Calculated properties

BaSrSi (space group Pnma, no. 62) / r2SCAN meta-GGA / average on-site force constant of Ba 40 N/m / average on-site force constant of Sr 60 N/m / average on-site force constant of Si 54 N/m
AgBiP2S6 (space group P-1) / r2SCAN+rVV10 / average on-site force constant of Ag 40 N/m / average on-site force constant of Bi 78 N/m / average on-site force constant of P 364 N/m / average on-site force constant of S 146 N/m
Ba$_{2}$AlRuO$_{6}$ (space group Fm$\bar{3}$m, no. 225) / r2SCAN meta-GGA / average on-site force constant of Ba 157 N/m / average on-site force constant of Al 171 N/m / average on-site force constant of Ru 510 N/m / average on-site force constant of O 170 N/m
NaBaBi (space group P-62m) / r2SCAN+rVV10 / average on-site force constant of Na 28 N/m / average on-site force constant of Ba 49 N/m / average on-site force constant of Bi 54 N/m
CaGa$_{2}$Te$_{4}$ (space group Cccm, no. 66) / r2SCAN+rVV10 / average on-site force constant of Ca 35 N/m / average on-site force constant of Ga 125 N/m / average on-site force constant of Te 96 N/m
Rb3PbCl5 (space group Pnma) / r2SCAN+rVV10 / average on-site force constant of Rb 35 N/m / average on-site force constant of Pb 71 N/m / average on-site force constant of Cl 40 N/m
antiperovskite Sr3SnO (space group Pm-3m) / r2SCAN+rVV10 / average on-site force constant of Sr 76 N/m / average on-site force constant of Sn 60 N/m / average on-site force constant of O 85 N/m
C$_{4}$H$_{6}$CoO$_{6}$ (space group P2$_{1}$/c, no. 14) / r2SCAN+U+rVV10 / average on-site force constant of Co 210 N/m / average on-site force constant of H 230 N/m / average on-site force constant of C 842 N/m / average on-site force constant of O 451 N/m
MgHfO3 (space group R3c) / r2SCAN meta-GGA / average on-site force constant of Mg 164 N/m / average on-site force constant of Hf 398 N/m / average on-site force constant of O 213 N/m
SrZr4(PO4)6 (space group R-3) / r2SCAN meta-GGA / average on-site force constant of Sr 81 N/m / average on-site force constant of Zr 402 N/m / average on-site force constant of P 1018 N/m / average on-site force constant of O 350 N/m
γ-Cu$_{2}$V$_{2}$O$_{7}$ / r2SCAN meta-GGA / average on-site force constant of Cu 203 N/m / average on-site force constant of V 724 N/m / average on-site force constant of O 247 N/m
hexagonal perovskite RbNiCl$_{3}$ / r2SCAN+U / average on-site force constant of Rb 17 N/m / average on-site force constant of Ni 118 N/m / average on-site force constant of Cl 66 N/m
ordered CuAlSe$_{0.5}$S$_{1.5}$ (space group C2, no. 5) / r2SCAN meta-GGA / average on-site force constant of Cu 62 N/m / average on-site force constant of Al 193 N/m / average on-site force constant of Se 163 N/m / average on-site force constant of S 171 N/m
SrHfGeO$_{5}$ (space group C2/c, no. 15) / r2SCAN meta-GGA / average on-site force constant of Sr 118 N/m / average on-site force constant of Hf 382 N/m / average on-site force constant of Ge 572 N/m / average on-site force constant of O 234 N/m
Ag2CdSiTe3S (space group Cm) / r2SCAN+rVV10 / average on-site force constant of Ag 53 N/m / average on-site force constant of Cd 68 N/m / average on-site force constant of Si 197 N/m / average on-site force constant of Te 118 N/m / average on-site force constant of S 137 N/m
C2H3O3PPb (space group R-3) / r2SCAN+rVV10 / average on-site force constant of Pb 120 N/m / average on-site force constant of H 220 N/m / average on-site force constant of C 767 N/m / average on-site force constant of P 928 N/m / average on-site force constant of O 311 N/m
C$_{8}$H$_{6}$O$_{6}$Pb (space group P$\bar{1}$, no. 2) / r2SCAN+rVV10 / average on-site force constant of Pb 93 N/m / average on-site force constant of H 235 N/m / average on-site force constant of C 800 N/m / average on-site force constant of O 434 N/m
ordered Mg$_{0.5}$Zn$_{0.5}$Se$_{0.5}$S$_{0.5}$ (space group P3m1, no. 156) / r2SCAN meta-GGA / average on-site force constant of Mg 109 N/m / average on-site force constant of Zn 99 N/m / average on-site force constant of Se 128 N/m / average on-site force constant of S 135 N/m
Na2S2O8 (space group P-1) / r2SCAN meta-GGA / average on-site force constant of Na 43 N/m / average on-site force constant of S 1271 N/m / average on-site force constant of O 376 N/m
Mn$_{2}$Co$_{3}$Ga (space group P$\bar{3}$m1, no. 164) / r2SCAN meta-GGA / average on-site force constant of Mn 190 N/m / average on-site force constant of Co 173 N/m / average on-site force constant of Ga 165 N/m
rhombohedral FeF$_{3}$ / r2SCAN+U / average on-site force constant of Fe 328 N/m / average on-site force constant of F 130 N/m
Ba$_{2}$Nb$_{5}$O$_{9}$ (space group P4/mmm, no. 123) / r2SCAN meta-GGA / average on-site force constant of Ba 92 N/m / average on-site force constant of Nb 325 N/m / average on-site force constant of O 177 N/m
BaMg$_{2}$V$_{2}$O$_{8}$ (space group I4$_{1}$/acd, no. 142) / r2SCAN meta-GGA / average on-site force constant of Ba 101 N/m / average on-site force constant of Mg 152 N/m / average on-site force constant of V 806 N/m / average on-site force constant of O 242 N/m
Ag$_{2}$HgSiSe$_{2}$S$_{2}$ (space group C2, no. 5) / r2SCAN meta-GGA / average on-site force constant of Ag 47 N/m / average on-site force constant of Hg 59 N/m / average on-site force constant of Si 247 N/m / average on-site force constant of Se 126 N/m / average on-site force constant of S 142 N/m
RbPrTe$_{4}$ (space group P4/nbm, no. 125) / r2SCAN+rVV10 / average on-site force constant of Rb 27 N/m / average on-site force constant of Pr 105 N/m / average on-site force constant of Te 81 N/m
ordered Ba$_{0.25}$Sr$_{0.75}$O (space group Cmmm, no. 65) / r2SCAN meta-GGA / average on-site force constant of Ba 113 N/m / average on-site force constant of Sr 109 N/m / average on-site force constant of O 79 N/m